Compound & Case & Method & Remark & Result \\
\hline
hydrogen-terminated germanium (111) with one Ge-H bond per top-layer atom & etch step (*Ge)SiCl3 + HCl(g) → *GeH + SiCl4(g) (HCl breaking the last Si-Ge back bond), A_cell = 1.25 nm² & RPBE//r2SCAN+rVV10 & r2SCAN+rVV10 missed its lab check on barriers & ΔE‡ relative to the adsorbed reactants 1.99 eV; ETS (relative to separated reactants) 2.08 eV; activation energy of the reverse reaction starting from the adsorbed products 2.70 eV; effective barrier (largest energy rise from an earlier to a later state along the pathway, including desorption) 2.08 eV \\
hydroxylated α-cristobalite SiO2(101) with 4.9 single silanols per nm² & reaction O-Ta(NMe2)4* + O3 → O-Ta(NMe2)3(NMeCH2-OOOH)* (oxidant's insertion; following O-H* + Ta(NMe2)5 → O-Ta(NMe2)4* + HNMe2; the grafted Ta is bonded to one O of the surface), in-plane supercell area 1.63 nm² & rev-vdW-DF2//r2SCAN+rVV10 & not checked against measurements; a higher saddle may lie on the way; a spin crossing wasn't calculated; an electron probably moves on adsorption; its electronic state is in doubt; one determinant describes ozone poorly; the surface has already gained unpaired spins & Ea,fwd, largest local-minimum-to-saddle rise 0.42 eV \\
amorphous Si3N4 surface with 4.3 F/nm² and 4.3 NH/nm² & etch step (*N)SiF3 + H(g) → *N• + SiHF3(g) (H• breaking the last Si-N back bond, from the Si side; once the site has reacted with 2 HF), before the step the site Si has bonds of 1.57, 1.58 and 1.58 (to F) and 1.67 Å (to N), of which the 1.67 Å one breaks, 1.16 nm² slab cell & r2SCAN+rVV10 & this method missed its lab check on barriers; any barrier to the etchant's arrival is left out; its edge-sharing tetrahedra may be unusually reactive; no saddle was found; one patch of a glass that a learned potential made; one site of one small amorphous model; semilocal DFT tends to lower or remove radicals' barriers; the surface is metastable, as it has a lower form & ΔE‡ relative to the adsorbed reactants 1.19 eV; effective barrier (largest energy rise from an earlier to a later state along the pathway, including desorption) 1.19 eV \\
Si(111), with one H on each top Si atom & etch step (*Si)SiBr3 + Br(g) → *Si• + SiBr4(g) (Br• breaking the last Si-Si back bond; once the site has reacted with 2 HBr), 1.15 nm² cell & rev-vdW-DF2//r2SCAN+rVV10 & r2SCAN+rVV10 missed its lab check on barriers; semilocal DFT tends to lower or remove radicals' barriers; the path was followed in a higher electronic state & intrinsic barrier from the adsorbed state 0.47 eV \\